Computed values

compound & space group & method & mixing energy relative to Sb2SeTe2 and Bi2SeTe2 in the R-3m structure [meV per atom] \\
\hline
BiSbSeTe2 & #10 & HSE06+D3 & 2.392 \\